phonons alone in r2SCAN, at 300 K gives MgNiAs (space group F-43m) a mean free path of electrons at 300 K in r2SCAN of 6.4 nm.
r²SCAN predicts that triclinic AsNa2SbTe4 (space group No. 1) has an energy of formation of -0.5 eV per atom.
DD-r2SCANH with spin-orbit coupling predicts that rhombohedral barium hydride nitride (Ba2NH) (space group No. 166) has an excess of the least direct gap over the band gap by DD-r2SCANH of 0.03 eV.
r²SCAN predicts that monoclinic sodium metastannate (Na2SnO3) (space group No. 12) has a bulk modulus of 94 GPa.
r²SCAN gives SmInO3 (space group P63cm) (remark: without LO-TO splitting) a top optical phonon of 639 cm⁻¹.
r²SCAN predicts that CsRb(N3)2 (space group P4/nbm) has a calculated band gap of 4.6 eV.
r2SCAN+rVV10 predicts that tetragonal CsInTe2 (space group No. 140) has a density of 5.38 g/cm³, an energy above competing phases of -73 meV/atom and a cohesive energy of 3.03 eV/atom.
r²SCAN predicts that orthorhombic Cl5CsLi2Na2 (space group No. 38) (remark: without LO-TO splitting) has a top optical phonon of 388 cm⁻¹.
r2SCAN+D4 gives Au4P2S6 (space group C2/m) (remark: without LO-TO splitting) a top optical phonon of 584 cm⁻¹.
Boltzmann equation in PET-MAD, on a structure that the potential relaxed and DFT didn't gives hexagonal BaBiNa (space group No. 189) (temperature: 300) a mean lattice thermal conductivity at 300 K by the Boltzmann equation in a learned potential of 1.64 W/(m K), a lattice thermal conductivity in its best direction at 300 K by the Boltzmann equation in a learned potential of 2.09 W/(m K), a lattice thermal conductivity in its worst direction at 300 K by the Boltzmann equation in a learned potential of 1.42 W/(m K), a ratio of the best direction's lattice thermal conductivity to the worst's at 300 K by the Boltzmann equation in a learned potential of 1.46, a mean lattice thermal conductivity with one isotope of each element at 300 K by the Boltzmann equation in a learned potential of 1.65 W/(m K) and a mean width of the phonons, as a share of their frequency, at 300 K by the Boltzmann equation in a learned potential of 1.7 %.
GGA-PBEsol predicts that HfTiRu2 (space group Fm-3m) has a phonon-limited resistivity at 300 K along the best direction of 8.52 μΩ cm, a ratio of the highest to the lowest resistivity by direction of 1.00, a phonon-limited resistivity at 77 K by Ziman's formula of 0.99 μΩ cm, a rise of the phonon-limited resistivity with temperature at 300 K of 0.38 % per K, a Drude lifetime of the electrons at 300 K of 58.0 fs and a plasma energy in PBEsol of 3.15 eV.
HSE predicts that trigonal Bi2CaMg2 (space group No. 164) has a calculated least direct gap of 1.12 eV.
r2SCAN+rVV10 predicts that Cs2TiO2F2 (space group Fmm2) has a density of 5.07 g/cm³, an energy above competing phases of 54 meV/atom and a cohesive energy of 5.07 eV/atom.
r²SCAN predicts that Li2AgGa3 (space group I41/amd) has a net moment of 0.0 μB per atom.
crystal optics for second-harmonic generation (r2SCAN+rVV10's bands, shifted to HSE06's gap) gives BaCaTe2S6 (space group R3) (wavelength: 2090) a walk-off of the best phase-matched direction at 2090 nm of 3.3 degrees, a birefringence at 2090 nm of 0.141 and a shortest phase-matched harmonic of 778 nm.
r2SCAN+rVV10 predicts that monoclinic GeSeTe3Zr (space group No. 11) has a density-of-states mass of the electrons of 0.61 mₑ, an electron mass in the lightest direction of 0.36 mₑ, an electron mass in the heaviest direction of 0.50 mₑ, an electrons' distance to the next band at their edge of 0.70 eV, a density-of-states mass of the holes of 0.90 mₑ and a hole mass in the lightest direction of 0.28 mₑ.